| crystal | symmetry | case | functional | remark | result |
|---|---|---|---|---|---|
| Fe₃NiAs₄ | Pm, No. 6 | (101̄) face | RPBE | - | oxygen adsorption energy calculated with the RPBE functional 0.38 eV; CO adsorption energy (RPBE) -1.18 eV; O adsorption energy minus CO adsorption energy (RPBE) 1.56 eV |
| KAuTl | Pnma, No. 62 | - | r2SCAN | - | rigidity modulus 9 GPa; elastic modulus 25 GPa |
| C15 LaOs2 | Fd-3m | - | r2SCAN+rVV10 | - | net spin moment 0.00 Bohr magnetons per atom |
| Ba₂TmGaSe₅ | Cmc2₁, No. 36 | Cu at an interstitial site (Cuᵢ) | r2SCAN | 4f moments left out | binding energy of a single interstitial Cu atom -1.21 eV; volume change on inserting one Cu atom 13.9 Å³; ΔM_tot of the cell on adding one Cu atom 0.00 μ_B |